## Si(110) with one H on each top Si atom, etch step (*Si)(*SiH)SiF2 + H2O(g) → (*Si)SiF2(OH) + *SiH2 (H2O breaking the Si-Si chain bond; once the site has reacted with 1 HF), 1.25 nm^2 surface supercell
transition-state theory on ωB97M-V//r2SCAN+rVV10 results
remark: r2SCAN+rVV10 missed its lab check on barriers
log10 of the gas-surface reaction rate per open site in s⁻¹ at 1 Torr and 25 °C, gas phase as the initial state: -18.2
log10 of the gas-surface reaction rate per open site in s⁻¹ at 1 Torr and 250 °C, gas phase as the initial state: -9.6
log10 of the gas-surface reaction rate per open site in s⁻¹ at 1 Torr and 600 °C, gas phase as the initial state: -4.9
log10 of the rate constant (s⁻¹) from the adsorbed state at 25 °C: -12.1
log10 of the rate constant (s⁻¹) from the adsorbed state at 250 °C: -2.4

## an isolated pair of neutral O and Mo atoms, lowest electronic state found, relative to the separate atoms
scalar-relativistic LDA results
remark: not checked against measurements
interaction potential at an internuclear distance of 0.15 Å: 10998.5 eV
interaction potential at an internuclear distance of 0.2 Å: 6458.1 eV
interaction potential at an internuclear distance of 0.25 Å: 4058.4 eV
interaction potential at an internuclear distance of 0.3 Å: 2650.5 eV
interaction potential at an internuclear distance of 0.35 Å: 1796.9 eV
interaction potential at an internuclear distance of 0.4 Å: 1263.1 eV

## Ba2 Bi4 Cd3 (Cmce, no. 64), after r2SCAN structural relaxation, unit cell with a < c < b
r2SCAN + spin-orbit coupling + Boltzmann transport with a constant mean free path results
remark: the same calculation in r2SCAN missed its lab check; without dispersion, so weakly bound layers or chains may lie too far apart; the mean Hall coefficient's sign depends on the scattering that is assumed; may not be converged; so anisotropic that a polycrystal's value can lie far from the mean
apparent Hall density at T = 295 K based on the magnitude of the average RH: 0.513 ×10²² cm⁻³
Hall mobility per nanometre of carrier mean free path (T = 295 K): 2.52 cm² V⁻¹ s⁻¹

## wurtzite GaN with B on 8.33% of the cation sites, (0001) film at -3% biaxial strain, one quasi-random Ga44B4N48 cell, uniform polarization reversal through the layered hexagonal structure
PBEsol results
c-axis spontaneous polarization, half the polarization change on switching: 150.6 μC/cm2